At the DFT (PBEsol) level, a neutral copper-site vacancy in rhombohedral Ba2PdCuAl6 (R-3m) (relative to the pure elements, supercell of 40 atoms) shows a formation energy of 1.60 eV.
At the PET-OMAD-S (machine-learned potential) level, a neutral ruthenium-site vacancy in cubic ScZrRu2 (Fm-3m) (relative to the pure elements, supercell of 32 atoms) shows a formation energy of 1.88 eV.